crystal & space group & method & ρ [g/cm3] & decomposition energy ΔE$_d$ (compound minus competing phases) [meV per atom] & atomization energy per atom [eV per atom] \\
\hline
FeNbO4 & I41md & r2SCAN+rVV10 & 5.35 & 31 & 6.25 \\